formula; space group; case; theory; remark; result
DyPdSb; No. 62; -; HSE06; 4f levels left out; calculated band gap 0.00 eV
Al4Si3O12; I222; -; r²SCANh; -; "calculated direct band gap 7.05 eV; mass per unit volume 3.74 g/cm^3; energy relative to competing phases 82 meV per atom"
double perovskite strontium yttrium ruthenate; -; -; r²SCAN; -; "mass per unit volume 5.60 g/cm^3; energy relative to competing phases -25 meV per atom; energy of cohesion 5.84 eV per atom"
(112) Cu2NiTi surface; No. 139; non-spin-polarized; r²SCAN; -; surface formation energy 1.90 J m⁻²